Computed values

[HSEsol] Pt2CoNiGe2 [P-4m2]: calculated Eg = 0.0 eV
[PBEsol] SnSi4O9 [C2]: V/N = 11 A^3/atom